{"compound": "PtAu2Zn3", "space_group": "P4/mmm", "method": "DFT-r2SCAN", "interband ε2 (3 eV)": 8.9, "interband ε2 (5 eV)": 5.5}
{"compound": "monoclinic potassium tetrafluoroargentate(II)", "method": "DFT-r2SCAN", "electron density of states mass [m_e]": 10, "effective density of conduction states at 300 K [per cm³]": 8.2e+20, "distance to the next conduction band of its spin [eV]": 0.00, "distance to the conduction bottom of the other spin [eV]": 3.10, "hole mass [m_e]": 25, "hole density of states mass [m_e]": 15}
{"compound": "Cl6InSrTl", "space_group": "P-31c, No. 163", "method": "DFT-HSE06", "calculated band gap [eV]": 4.24}
{"compound": "Ba2BiCaO6", "space_group": "R-3, No. 148", "method": "DFT-r2SCAN", "field gradient Vzz (O) [×10²¹ V/m²]": 6.14, "field gradient's asymmetry (O)": 0.05, "quadrupole coupling size (O) [MHz]": 3.80, "highest NQR line (O) [MHz]": 1.14}
{"compound": "RbAgZrTe2S", "space_group": "P21/m", "method": "r2SCAN+rVV10 shifted to the HSE06 gap", "calculated onset above band gap [eV]": 0.32, "onset of direct absorption at 10 per μm [eV]": 1.92, "direct absorption at 589 nm [per μm]": 13, "efficiency of an ideal solar cell 0.5 μm thick by direct absorption [%]": 11.8}
{"compound": "Ge2Ni3Pd3Si", "space_group": "P-62m, No. 189", "method": "DFT-r2SCAN", "unscreened plasma energy of free electrons [eV]": 3.89, "least unscreened plasma energy over polarisations [eV]": 3.75, "lowest plasmon [eV]": 18.22, "plasmonic quality −ε1/ε2 at 633 nm": 0.02, "sunlight absorbed by an opaque piece [%]": 44, "daylight through a 10 nm film [%]": 24}
{"compound": "Co3Ni4Pt2", "space_group": "C2/m, No. 12", "method": "DFT-r2SCAN", "mean Bader basin volume (Co) [Å³]": 10.3, "mean Bader basin volume (Ni) [Å³]": 10.5, "mean Bader basin volume (Pt) [Å³]": 16.9}
{"compound": "Ca2Pd3ZnAs4", "space_group": "P-4m2", "method": "DFT-r2SCAN", "field gradient Vzz (Ca) [×10²¹ V/m²]": 1.05, "field gradient's asymmetry (Ca)": 0.25, "quadrupole coupling size (Ca) [MHz]": 1.03, "highest NQR line (Ca) [MHz]": 0.220, "field gradient Vzz (Zn) [×10²¹ V/m²]": -0.42, "field gradient's asymmetry (Zn)": 0.00}